First-principles data

- Cd2Zn2SeTe3 in Pm, #6, neutral antisite cadmium on the zinc sublattice (Cd_Zn) (next to 1 Se and 3 Te), 32-atom cell: r²SCANh calculated widest DOS gap near the Fermi level EF 1.791 eV, calculated E_LUMO − E_HOMO 1.791 eV
- Al in P4132, (001) surface, 6.9 Å film: mBEEF electron work function 4.3 eV; vs expt.: Al (fcc, Fm-3m): work function 4.41 eV ((001) face)
- CsKTl2Se4 in I422, #97: PBEsol reciprocal of the direction-averaged inverse hole effective mass 0.550 m₀, VRH shear modulus G 10.34 GPa, isotropic Young's modulus in the Voigt–Reuss–Hill (VRH) scheme 26.46 GPa, Γ-point frequency of the computational cell's topmost phonon branch 190.1 cm-1, E_mix (ref. KTlSe2 and CsTlSe2, both I4/mcm) 11.45 meV per atom, Poisson's ratio (Hill) 0.280
- HfZr3NbN5 in I4mm, F substituting for N (next to 4 Hf, 1 Nb and 1 Zr), 1 in 25: PBEsol (remark: doubtful) ΔE_sub 0.4 eV